First-principles data

Compound  Case  Theory  Remark  Result
Si(001)-2×1 with adsorbed H on all spectator sites  band of the Ge-H stretch of GeH bonded to three Si (one mode per cell) at the reacting site before the step I* + H* → HI(g) (at facing atoms of two dimer rows (Si-I and Ge-H)), 2.4 nm² cell  GGA-PBEsol  not checked against measurements; rough, from few k-points  infrared intensity (per cell, summed over both in-plane directions) 38 km/mol
(101) surface of α-cristobalite SiO2 with 4.9 Q³ silanols/nm²  band of the Ru-C stretch of CH bonded to two C and Ru (one mode per cell) at the reacting site after the step O-H* + RuCp2 → O-Ru(C5H5)* + CpH, 1.6 nm² cell  r²SCAN+rVV10  not checked against measurements; the product may have lower forms; less sure, as it couples to atoms that were held  infrared intensity (per cell, field normal to the surface) 0.0 km/mol